Computed values

* cadmium fluoride (110) (Fm-3m) grown on Ga2AsP (100) (P-4m2) [zincblende (110)]: r2SCAN+rVV10 ideal work of separation 1.54 J m⁻², minimum interfacial distance 1.91 Å, dipole potential step across the interface -0.346 eV
* TmMg (100) (Pm-3m) grown on zinc aluminate (100) (Fd-3m): r2SCAN+rVV10 (remark: this method failed a lab check: work of separation) ideal work of separation 4.20 J m⁻²